We ran LDA on Sr₂MnReSi₂ (P4̄m2) (remark: doubtful: it includes the strain energy of another functional's geometry) and found that its ΔE_mix vs. P4/nmm SrMnSi and P4/nmm SrReSi is -0.855 meV per atom.